## LaAgPb in P63mc
v2-sregTM results
density of states within about 0.4 eV of the Fermi energy: 0.253 states/eV per atom

## SrMg2CuIn in I4mm
vdW-DF2 results
calculated band gap Eg: 0.00 eV

## BSiGeAs in I212121, (1,1) superlattice
DFT-HSE06 results
calculated band gap Eg: 0.66 eV

## Sc2AsBi in R-3m
DFT-HSE06 results
remark: doubtful: it includes the strain energy of another functional's geometry
E_form: -1.21 eV per atom

## Ti2TaNbC3 in Cm, (1,1) superlattice
DFT-r2SCAN results
atomic volume: 12.0 Å³/atom

## HfRh2AsP in P3m1, (3,3) superlattice
DFT-PBEsol results
density of states within about 0.4 eV of the Fermi energy: 0.501 states/eV per atom

## wolframite-type MnMoO4 in P2/c
DFT (LDA) results
magnetization M: 0.83 μB/atom

## PtAg5 in P4/mmm
DFT (LDA) results
remark: doubtful: it includes the strain energy of another functional's geometry
E_form: 0.04 eV per atom

## USbAsO6 in C2/m, 2 + 2 superlattice
HISS+SOC results
calculated band gap Eg: 2.94 eV

## LiScS2 in P3m1
DFT-PBEsol results
atomic volume: 17.6 Å³/atom

## ordered Zn0.5Cd0.5CN2 in R-3m, (1,1) superlattice
DFT-HSE06 results
median optical transition energy: 8.395 eV

## Nb2C in P-3m1
DFT-r2SCAN results
E_form: -0.62 eV per atom
expt.: Nb2C (cph metal sublattice): formation enthalpy -195 kJ/mol (298 K)

## Nb3Co in Pm-3n
DFT-r2SCAN results
mass density: 8.678 g/cm^3
mean nearest-neighbor separation: 2.602 Å
unit cell dimension a: 5.056 Å
mean bond length at the Co site for 12-fold coordination: 2.826 Å

## Ti6HfAl in P-6m2, (1,1) superlattice
DFT (LDA) results
remark: doubtful: it includes the strain energy of another functional's geometry
E_form: -0.05 eV per atom

## ZrVPt4Ga2 in P-6m2, 1 + 1 superlattice
DFT-r2SCAN results
density of states within about 0.4 eV of the Fermi energy: 0.463 states/eV per atom
Voigt–Reuss–Hill shear modulus: 48.06 GPa
Young's modulus (Voigt–Reuss–Hill average): 133.6 GPa
highest Gamma-point phonon wavenumber of the calculated cell: 233.5 cm-1
Poisson's ratio (Hill): 0.390
longitudinal sound velocity vl (polycrystalline): 4.443 km s⁻¹

## BaPbZn2Sb2F2 in P4mm, (1,1) superlattice
PET-MAD-S 1.6 (machine-learned potential) results
E_form: -1.50 eV per atom